Computed values

Compound & Case & Method & Remark & Result \\
\hline
β-Si$_3$N$_4$ (0001) facet functionalized with NH$_2$ at 6.0/nm² and NH at 6.0/nm² & C atom (in C10H24N3W; bonded to N and 3 C; one of 2 alike) of the adsorbed product of the step N-H* + W(NtBu)2(NMe2)2 → N-W(NtBu)2(NMe2)* + HNMe2, θ = 0.67 nm⁻² & r²SCAN on r²SCAN+rVV10 geometries & the product may have lower forms & atoms-in-molecules (AIM) charge on C in the ground state 0.45 e; Bader charge on core-ionised C, counting the hole's positive charge -0.66 e; Bader electron gain ΔN of the adsorbate in response to core ionization (overestimates the transferred charge) 0.13; initial-state ΔBE(C 1s) range across like atoms (max − min) 0.12 eV \\
amorphous InGaZnO_x (In/Ga/Zn molar ratio 1/3/2) & Ga atom (bonded to 4 O; 2.39 Å from the defect) at an O vacancy holding two H (charge +2; as one H on metal and a hydroxyl; the missing O was bonded to 2 Ga and 1 Zn; nearest metals Ga at 1.9 Å, Ga at 2.0 Å, Zn at 2.9 Å, Ga at 3.3 Å and Ga at 3.3 Å) & HSE06 on r²SCAN geometries & such values missed their lab check; a learned potential made the glass & C_Q(⁷¹Ga) 15.7 MHz \\
bare (110) face of tungsten & reaction HfCp(NMe2)3 → Hf(C5H5)(NMe2)2* + NMe2* (HfCp(NMe2)3 = (cyclopentadienyl)tris(dimethylamido)hafnium) at a full inhibitor layer of methanethiol (bound by MeSH → CH3S* + ½ H2; 8.1 per nm²), supercell area of 1.48 nm² & optB88-vdW//r²SCAN+rVV10 & not checked against measurements; a surface atom is drawn up, over an unknown barrier; from a constrained structure, not a true saddle & ΔE‡ relative to the separated reactants 4.95 eV; activation energy from the adsorbed state 5.85 eV; change in transition-state energy due to the inhibitor (inhibited − uninhibited, most favorable site on each) 7.18 eV \\
AlH3(N(CH3)3) adsorbed on Al-terminated θ-CuAl2(001) precovered with 2.2 acac per nm² & 1.83 nm² cell, acac: acetylacetonate & rev-vdW-DF2 & the surface itself rearranges; the layer rearranges into a higher form than its reference, and a lower one may exist; the layer has a lower arrangement that the search missed & Bader charge on the adsorbate (net) -0.69 e; Δφ on adsorption -0.88 eV; highest adsorbate normal-mode frequency (harmonic approximation) 3047 cm⁻¹ \\